Simulation summary

## TiNbRh6In4 (I4/mmm)
TM results
density of states within about 0.4 eV of the Fermi level: 0.751 states/eV per atom
energy of mixing from TiRh3In2 and NbRh3In2 in the P4/mmm structure: 24.75 meV/atom

## BaSrIrAl (Cm)
LDA results
density of states within about 0.4 eV of the Fermi level: 0.767 states/eV per atom

## alpha′-InAg$_{3}$, $\mathrm{Pt_{In}}$ defect, 1/8 substitution
PBEsol results
density of states within about 0.4 eV of the Fermi level: 0.294 states/eV per atom

## InAu2Sb (P-6m2), neutral In-on-Sb antisite, 32-atom cell
r2SCAN results
density of states within about 0.4 eV of the Fermi level: 0.302 states/eV per atom